DFT results

[r2SCAN meta-GGA] P substituting for Si at the (211) twin boundary in C11b WSi2, one Si atom replaced by solute per 0.85 nm² of GB, 2.5 Å from the boundary plane (remark: not checked against measurements): E_seg vs. substitutional solute in bulk WSi2 (E_seg < 0: segregation favored) = -0.19 eV
[r2SCAN meta-GGA] Cl substituting for Si at the tetragonal WSi2(110)/N-terminated TiN(111) coincidence interface, solute in place of Si, 0.8 Å away from the interface plane, areal density one solute per 0.71 nm², 4:9 cell matching, rotation angle 0.2°, TiN in-plane strains of 1.2% and 0.4% (remark: not checked against measurements; an idealized interface, with no sites tried inside the TiN; the solute relaxes over 1 Å off that site): E_seg vs. substitutional solute in bulk WSi2 (E_seg < 0: segregation favored) = -2.23 eV